Calculated properties

At the r2SCAN level, Nb6SbAl (space group Pm-3) (on the lattice of Nb6WAl) shows a mean NN distance of 2.619 Å and a mean bond length between the Sb site and its 12 nearest neighbours of 2.921 Å.